Compound; Symmetry; Case; Functional; Mean Ga–neighbor distance (9 nearest neighbors) [angstrom]; Mean Al–neighbor distance (9 nearest neighbors) [angstrom]
Al2CrGa2Ti4W; Pm, monoclinic; SL with (m, n) = (4, 4); GGA-PBEsol; 2.620; 2.650